- BiSi15 (P1), far pair: r²SCAN lattice constant a 9.243 Å, cell parameter along the b axis 9.220 Å, lattice parameter c 10.15 Å, minimum distance between the two bismuth atoms 4.076 Å
- Cu5AuSn2 (Amm2, orthorhombic): r²SCAN lattice constant a 4.282 Å, cell parameter along the b axis 5.720 Å, lattice parameter c 9.808 Å
- Pt2Ge (P31m, trigonal): GGA-PBE lattice constant a 6.805 Å, lattice parameter c 3.557 Å
- Ga2Al2As3Bi (Pm, monoclinic): GGA-PBE lattice constant a 7.255 Å, cell parameter along the b axis 4.174 Å, lattice parameter c 7.274 Å
- Al4P2AsSb (Pmm2, orthorhombic): GGA-PBEsol lattice constant a 4.022 Å, cell parameter along the b axis 8.054 Å, lattice parameter c 5.691 Å
- ZrPt3Si4 (Pm, monoclinic), tantalum replacing zirconium (TaZr), biaxially strained by -3% in the ordered crystal's own (001) plane, 1 out of 4: GGA-PBEsol lattice constant a 5.517 Å, cell parameter along the b axis 3.515 Å, lattice parameter c 6.386 Å, average distance from the impurity site to the 10 nearest atoms 2.715 Å, volume change per atom -0.634 %
- ε-FeSi-type NiSi, aluminum replacing nickel (AlNi), 12.5% Al substitution: GGA-PBE lattice constant a 4.616 Å, average distance from the impurity site to the 7 nearest atoms 2.630 Å, volume change per atom 6.256 %
- SnSi2Ge3 (Imm2, orthorhombic): GGA-PBE lattice constant a 4.096 Å, cell parameter along the b axis 4.107 Å, lattice parameter c 17.43 Å
- InAl2P3 (P3m1, trigonal), germanium replacing aluminum (GeAl) (site 2 of 2), substituted fraction x = 1/8: GGA-PBEsol lattice constant a 3.978 Å, lattice parameter c 9.660 Å, average distance from the impurity site to the 4 nearest atoms 2.428 Å, volume change per atom 0.183 %
- HfZr2S5Se (P3m1, trigonal): PBE+D3(BJ) lattice constant a 3.644 Å, lattice parameter c 17.32 Å
- Cd3Hg3STe5 (Cm, monoclinic): r²SCAN lattice constant a 16.95 Å, cell parameter along the b axis 4.574 Å, lattice parameter c 10.85 Å
- CrCo2Si (Fm-3m, cubic), niobium replacing chromium (NbCr), substituted fraction x = 1/8: r²SCAN lattice constant a 5.627 Å, average distance from the impurity site to the 8 nearest atoms 2.461 Å, volume change per atom 2.071 %
- CaGaN (P4/nmm, tetragonal), hafnium replacing calcium (HfCa), substituted fraction x = 1/8: GGA-PBE lattice constant a 3.561 Å, lattice parameter c 7.424 Å, average distance from the impurity site to the 5 nearest atoms 2.248 Å, volume change per atom -3.313 %
- Hf3CN2 (P-3m1, trigonal): r²SCAN lattice constant a 3.224 Å, lattice parameter c 7.878 Å
- CrFeO3 (R-3, rhombohedral): GGA-PBE lattice constant a 5.029 Å, lattice parameter c 13.72 Å
- Be3CuO4 (Amm2, orthorhombic), fluorine replacing oxygen (FO) (next to 4 Be), substituted fraction x = 1/16: GGA-PBE lattice constant a 2.742 Å, cell parameter along the b axis 6.846 Å, lattice parameter c 7.404 Å, average distance from the impurity site to the 4 nearest atoms 2.088 Å, volume change per atom 2.652 %
- Ge2SbAsTe5 (P3m1, trigonal): rev-vdW-DF2 lattice constant a 4.213 Å, lattice parameter c 16.88 Å
- CoCuGaAs (Pmn21, orthorhombic), tin replacing gallium (SnGa), substituted fraction x = 1/8: GGA-PBE lattice constant a 3.409 Å, cell parameter along the b axis 5.785 Å, lattice parameter c 5.874 Å, average distance from the impurity site to the 8 nearest atoms 2.734 Å, volume change per atom 1.619 %
- WMoCuAl5 (P4/mmm, tetragonal), niobium replacing tungsten (NbW), substituted fraction x = 1/4: GGA-PBE lattice constant a 3.777 Å, lattice parameter c 8.336 Å, average distance from the impurity site to the 12 nearest atoms 2.736 Å, volume change per atom 0.774 %
- FeCo3Pd2 (P3m1, trigonal), copper replacing iron (CuFe) (next to 6 Fe and 6 Pd), 25% Cu substitution: GGA-PBEsol lattice constant a 2.598 Å, lattice parameter c 24.86 Å, average distance from the impurity site to the 12 nearest atoms 2.619 Å, volume change per atom -0.059 %
- YSc2AlN4 (P2/m): GGA-PBEsol lattice constant a 5.506 Å, cell parameter along the b axis 3.180 Å, lattice parameter c 5.543 Å
- HfNb2CN2 (C2/m, monoclinic): r²SCAN lattice constant a 5.506 Å, cell parameter along the b axis 9.454 Å, lattice parameter c 3.183 Å, mass density 9.926 g/cc, mean nearest-neighbour distance 2.196 Å, average distance from Hf to its 6 nearest neighbors 2.239 Å
- Pt5S5Se3Te2 (Cm, monoclinic): PBE+D3(BJ) lattice constant a 20.70 Å, cell parameter along the b axis 3.727 Å, lattice parameter c 8.310 Å, angle β between the conventional lattice vectors a and c 111.2 deg
- PbSiAs2 (R3m, rhombohedral), ε_biaxial = -1.5%, strain plane (0001) in the ordered-cell basis: PBE+D3(BJ) lattice constant a 3.820 Å, lattice parameter c 26.12 Å